Within r2SCAN ΔSCF on r2SCAN+rVV10 geometries, a surface O atom (bonded to H and Si, and to W of the adsorbate; donating an H bond to O; level with the adsorbate-free surface's top heavy atom) beside intact adsorbed WOF4 on α-cristobalite SiO$_2$(101) slab with single (Q3) silanols at a coverage of 4.9 nm⁻² (adsorbed at an areal density of 0.61/nm²) (remark: its lab check passed, but had no case like this) is found to have an O 1s binding energy (referenced to the vacuum level of the adsorbate-free surface, calibrated to one measured line) of 539.37 eV, a ΔBE(O 1s) vs. the substrate peak of 1.39 eV, an initial-state contribution to the substrate-referenced oxygen 1s binding-energy shift of 1.14 eV and a ΔBE_final(O 1s) vs. substrate peak of 0.25 eV. Within HSE06 ΔSCF on r2SCAN+rVV10 geometries, a surface O atom (bonded to 2 H and Hf; donating an H bond to Br, donating an H bond to O; 0.1 Å below the adsorbate-free surface's top heavy atom) beside reacted HBr (split into Br (with no bond to the surface) and H (on O)) on amorphous HfO2 with 6.7 OH per nm² (coverage 0.84 per nm²) (remark: its lab check passed, but had no case like this; one small patch, and a learned potential made the glass; other products may be lower) is found to have an O 1s binding energy (referenced to the vacuum level of the adsorbate-free surface, calibrated to one measured line) of 537.50 eV and a ΔBE(O 1s) vs. the substrate peak of 3.15 eV.